DFT results

compound; symmetry; system; theory; result
MgCdZnO3; #10; -; PBEsol; incompressibility 160 GPa
Cu2Si(10-10) slab; #189; slab thickness = 21.9 Å; HSE06; near-Fermi-level density of states (DOS, window half-width ≈ 0.2 eV) 0.251 states/eV per atom
Ti5V3Al2N6; #156; Ti-site Hf (site 3 of 5), x_Hf = 20%; LDA; near-Fermi-level density of states (DOS, window half-width ≈ 0.4 eV) 0.486 states/eV per atom
La4SnPbGe4; #83; -; MS-PBEl; atomic volume 27 Å^3/atom
Zr3Co2PtAl3; #189; -; r2SCAN; "cell length a 6.951 angstrom; lattice parameter c 3.519 angstrom; crystallographic density Dx 7.528 g/cm³; average nearest-neighbor distance 2.615 angstrom; shortest interatomic distance d_min 2.534 angstrom"
Hf2NiAl3; P63/mmc; neutral Ni vacancy, 36-atom cell; PBEsol; near-Fermi-level density of states (DOS, window half-width ≈ 0.4 eV) 0.835 states/eV per atom
TiPtNiZn; #119; Ti-site Ta, 1-in-8 replacement; r2SCAN; substitutional energy 1.1 eV
Ti3Ta; #44; -; r2SCAN+D3(BJ)-ATM+SOC; "near-Fermi-level density of states (DOS, window half-width ≈ 0.2 eV) 1.140 states/eV per atom; mean magnitude of the group velocity on the Fermi surface 2.845 10⁵ m/s"
chalcopyrite CuAlS2; -; Cu-site In, 1-in-8 replacement; PET-OMat-S (machine-learned potential); substitutional energy 1.9 eV
Zr2InAl; I-4m2; Cd substituting for In, 11.1% Cd; LDA; near-Fermi-level density of states (DOS, window half-width ≈ 0.4 eV) 0.679 states/eV per atom
ScSeS; P21; -; r2SCAN; ΔHf -1.7 eV atom⁻¹
Ga2Al2PSb3; #8; -; r2SCAN; atomic volume 27 Å^3/atom
In2Te3(10-11) slab; #167; slab thickness = 9.2 Å; vdW-DF; conduction band minimum below the vacuum level 4.9 eV
RuPt2NiAl4; I4/mmm; neutral Ru-on-Ni antisite, 32-atom cell, from the pure elements; r2SCAN; defect formation energy -0.7 eV
GaGeS3; #162; -; PET-MAD-S 1.6+D3(BJ) (machine-learned potential); atomic volume 20 Å^3/atom
V3S4; #12; -; PBEsol+SOC; "near-Fermi-level density of states (DOS, window half-width ≈ 0.4 eV) 0.562 states/eV per atom; max. atomic spin moment ms 1.674 μB; maximum absolute local orbital moment 0.023 μB"